Within r2SCAN shifted to the HSE06 gap, InNa₃S₆Sc₂ (No. 12) is found to have a refractive index along c* at a wavelength of 589 nm of 2.34, a refractive index at 589 nm for light polarized along b of 2.56 and a n_a(589 nm) of 2.56. La3RhZn (C2/m) was studied in DFT-r2SCAN, where its occupation n_5d per La atom equals 2.3, its centroid of the occupied La 5d PDOS (E_F = 0) equals -1.57 eV, its occupation n_4f per La atom equals 0.2, its centroid of the occupied La 4f PDOS (E_F = 0) equals -1.52 eV, its occupation n_4d per Rh atom equals 8.3 and its centroid of the occupied Rh 4d PDOS (E_F = 0) equals -2.77 eV.